Computed values

[RPBE] B diffusion along the coincidence interface of Mo(110) with Ti-terminated TiN(111), matched at 14:13 surface cells, rotated by 0.8°, TiN strained by 0.2% and -2.7% (remark: the same calculation in r2SCAN missed its lab check; an idealized interface): ΔE_sub of B relative to the most stable B state there = 1.38 eV, interstitial boron energy relative to the most stable boron state there = 0.00 eV